Computed values

- CsTiSeS2 [P-1, #2]: r²SCAN+rVV10 m_e* 1.90 mₑ
- RbUReO6 [Imm2, #44]: r²SCAN+U m_e* 0.65 mₑ
- AgScZrS4 [Imma, #74]: r2SCAN m_e* 0.46 mₑ
- Ag2As3 [C2/m, #12]: r2SCAN m_e* 0.27 mₑ
- C5H7I3N2 [P-1, #2]: r²SCAN+rVV10 m_e* 1.10 mₑ
- Li2MnO2F [P-1, #2]: r²SCAN+U m_e* 2.90 mₑ
- ordered Rb1.5K0.5TlBr3 [C2/m, #12]: r²SCAN+rVV10 m_e* 0.59 mₑ
- PH4At [P4/nmm, #129]: r²SCAN+rVV10 m_e* 0.42 mₑ
- Tl3UCl7 [P1, #1]: r²SCAN+U m_e* 30.00 mₑ
- Sr3Fe2O5 [Immm, #71]: r²SCAN+U m_e* 0.55 mₑ
- Ba3CuNb2O9 (barium copper niobate) [C2/m, #12]: r2SCAN m_e* 3.60 mₑ
- KMgP [P4/nmm, #129]: r2SCAN m_e* 0.25 mₑ